Calculated properties

r2SCAN+rVV10 predicts that a free-standing brookite TiO2 nanosheet with (001) faces and 6 cation layers (indexed on a 9.2 × 5.4 × 5.1 Å cell, with 2 HF taken up on each face per 50 Å² cell) (remark: not checked against measurements; sensitive to the arrangement of H; the k-mesh can miss a band edge) has a two-surface average ionization energy (IE) of 7.97 eV, a depth of the conduction band minimum below the vacuum level, averaged over both faces of 5.25 eV and a calculated bandgap energy (counting any surface states) of 2.72 eV. r2SCAN+rVV10 with HSE06 band edges gives Re on Mo's site in 2H-MoSe2 (P63/mmc) (remark: such peaks were too low in GaN) a photoluminescence peak energy for radiative recombination of a valence-band hole with the defect in charge state 0 of 0.87 eV. r2SCAN-D4//ωB97X-D3(BJ) predicts that the gas-phase dissociative electron attachment e⁻ + hfac → CF3CCHC(O)CF3 + O⁻ (parent molecule: the neutral radical of the hexafluoroacetylacetonato ligand) (remark: not checked against measurements) has a thermochemical threshold Eth(0 K) of 3.91 eV. r2SCAN+rVV10 predicts that a surface Al atom (bonded to F and 3 N; 1.7 Å below the adsorbate-free surface's top heavy atom) beside reacted AlMe2Cl (split into C2H6Al (on Al and F) and Cl (on Al)) on partially F-terminated AlN(0001) (three F to every four top Al atoms) (coverage 1.00 per nm²) (remark: the slab has an unscreened polarization field; other products may be lower) has a bonded Al–F distance of 1.65 Å, a shortest Al–N bond length of 1.91 Å and a d_max(Al–N) of 1.92 Å. LAK on r2SCAN geometries gives a Zn atom (bonded to 4 O; 3.23 Å from the defect) at interstitial H (charge -1; as H on metal; nearest metals Zn at 1.6 Å, In at 2.0 Å, Zn at 3.0 Å, Ga at 3.1 Å and Zn at 3.2 Å) in amorphous InGaZnO_x (In/Ga/Zn molar ratio 5/1/6) (remark: such values missed their lab check; a learned potential made the glass; usually not the lowest form at this charge) a nuclear quadrupole coupling constant C_Q of ⁶⁷Zn of -22.8 MHz. HSE06 on r2SCAN+rVV10 geometries gives antipolar orthorhombic (Pbca) ZrO2 with Yb on 6.25% of the cation sites and compensating vacancies on 1.56% of the O sites (stress-free, one quasi-random Zr30Yb2O63 cell) (remark: not checked against measurements; 4f levels left out) a highest occupied state relative to that of the ferroelectric Pca2_1 phase (anion alignment) of -0.11 eV and an E_CBM − E_CBM(polar Pca21 phase), aligned at the anions of -0.03 eV. transition-state theory on ωB97M(2)//PBE0-D3(BJ) gives the gas-phase reaction Ru(EtCp)(dmpd) + H2 → Ru(dmpd)H + EtCpH (dmpd: 2,4-dimethylpentadienyl) (remark: not checked against measurements; the saddle lies below the separated products; far from the other functionals; oxidative addition wasn't searched) a base-10 logarithm of the per-molecule reaction rate in s⁻¹ at 200 °C and p(co-reactant) = 100 Pa of -25.8, a base-10 logarithm of the per-molecule reaction rate in s⁻¹ at 300 °C and p(co-reactant) = 100 Pa of -19.4 and a base-10 logarithm of the per-molecule reaction rate in s⁻¹ at 400 °C and p(co-reactant) = 100 Pa of -14.9. r²SCAN gives an O atom (bonded to 3 In and 1 Ga; 2.38 Å from the defect) at an O vacancy holding two H (charge +2; as one H on metal and a hydroxyl; the missing O was bonded to 1 In and 2 Ga; nearest metals Ga at 1.7 Å, Ga at 2.2 Å, In at 2.4 Å, In at 3.2 Å and Ga at 3.4 Å) in amorphous indium-gallium oxide (3:1 In:Ga) (remark: not checked against measurements; a learned potential made the glass; includes a lasting rearrangement of the glass; without the cell's charged background, about 0.2 eV higher per unit of positive charge; with the core hole its sign may differ) an initial-state oxygen 1s core-electron binding energy minus its mean value in the film without defects of 0.20 eV and an initial-state O 1s core-level shift (CLS) from the same atom's binding energy in the pristine structure of 0.46 eV. r2SCAN-D4/SMD//B3LYP-D4 gives Si–N bond cleavage by H2O, aided by H2PO4⁻(aq), in the Si(NHSiH3)2(OH)-NHSiH3 cluster model of silicon nitride (3 further explicit waters, etchant at 1 mol/L, associative path) (remark: this method missed its lab check; in ωB97M-V/SMD it lies below a neighboring minimum, so is no barrier from that side) a ΔG(separated reactants → Si-N cleavage TS3) at 25 °C of 34.4 kJ mol⁻¹. CCSD(T)//ωB97X-D3(BJ) predicts that dissociative electron ionisation of an isolated BH(OH)2 molecule into BH(OH)⁺, neutral OH and 2 outgoing electrons (remark: not checked against measurements) has a thermochemical threshold Eth(0 K) of 13.31 eV. r2SCAN+rVV10 gives a C atom (bonded to O and 2 C, and to Si of the surface) of intact adsorbed acetylacetone (enol) on clean Si(100)-p(2×2) with buckled dimers (coverage 0.85 per nm²) (remark: at best metastable, as a reacted form is lower) a bonded C–O distance of 1.45 Å, a lower end of the C–C bond-length range of 1.50 Å, a longest C–C bond of 1.52 Å, a distance from adsorbate C to the bonded surface Si atom of 1.95 Å and a height relative to the topmost heavy atom of the surface before adsorption of 1.6 Å. r2SCAN+rVV10 gives the reaction Mg-O + H2O → Mg-OH + H-O of one molecule with one Mg-O bond in a-CaMgSi2O6 (at one 2.1 Å bond picked for a low transition state, with the attacked Mg bonded to 4 O, and the leaving O to 1 Si, 1 Mg and 2 Ca at angles of 92°, 97° and 110° to the bond, in the product) (remark: a learned potential made the glass; other bonds change too; the molecule falls apart with next to no barrier) a q_Bader(attacked Mg) of 1.70 e, a Bader charge on the leaving O atom of -1.53 e, a q_Bader(O of the molecule) of -1.43 e and a Bader charge of the transferred hydrogen of 0.66 e. r2SCAN + one-dimensional multiphonon theory with HSE06 coupling predicts that a native nitrogen interstitial in beta-silicon nitride (net spin 1 μB at charge 0 and 0 μB at charge -1, in a metastable form at charge -1) (remark: from an extrapolated curve; other routes probably dominate; such values missed their lab check badly, and real capture can be far faster) has a σp(T = 300 K) for direct multiphonon capture of a hole at a defect of charge -1 of 3.4e-17 cm². scalar-relativistic MP2 gives the N–Ag pair (neutral atoms, isolated) (lowest electronic state found, head-on collision, by centre-of-mass energy) (remark: not checked against measurements) a minimum interatomic separation R_min in a collision at 1 eV of 1.610 Å, a minimum interatomic separation R_min in a collision at 3 eV of 1.488 Å, a minimum interatomic separation R_min in a collision at 10 eV of 1.284 Å, a minimum interatomic separation R_min in a collision at 30 eV of 1.076 Å, a minimum interatomic separation R_min in a collision at 100 eV of 0.836 Å and a minimum interatomic separation R_min in a collision at 300 eV of 0.637 Å. r²SCAN gives a Zn atom (neighbours O at 1.99, 2.02 and 2.16 Å; H at 1.72 and 1.96 Å; nearest metal In at 2.87 Å; 1.72 Å from the defect) at an O vacancy holding two H (charge 0; as two H on metals; the missing O was bonded to 3 In and 1 Zn; nearest metals In at 1.8 Å, Zn at 2.0 Å, In at 2.2 Å, In at 2.6 Å and Ga at 3.5 Å) in amorphous InGaZnO4 (remark: not checked against measurements; a learned potential made the glass; includes a lasting rearrangement of the glass; with the core hole its sign may differ) an initial-state zinc 1s core-electron binding energy minus its mean value in the film without defects of 0.96 eV and an initial-state Zn 1s core-level shift (CLS) from the same atom's binding energy in the pristine structure of 0.50 eV. BEEF-vdW on rev-vdW-DF2 geometries gives an ordered monolayer of the carboxylic acid C11H5F17O2 (R-COOH → RCOO* + ½ H2, R = 1H,1H,2H,2H-perfluorodecyl) on bare W(110) (3.54 molecules per nm², 1 per cell) (remark: not checked against measurements) a bare-substrate work function of 5.06 eV.